First-principles data

| Formula | Space group | Method | Result |
|---|---|---|---|
| Ra2ZnBi2 | Ibam | r²SCAN | r²SCAN bandgap excluding SOC 0.67 eV |
| BaZnGa3 | I-4m2 | r²SCAN | average Bader volume of Ba 26.0 Å³; average Bader volume of Zn 19.0 Å³; average Bader volume of Ga 21.7 Å³ |
| Mn7GeN2 | P4/mmm | r²SCAN | volume per atom 12.7 A^3/atom |
| K3Te2S | P-62m | r²SCAN+rVV10 | S–S nearest-neighbor distance 2.14 angstrom; Te–Te nearest-neighbor distance 2.80 angstrom; nearest-neighbour bond length d(K–S) 3.17 angstrom |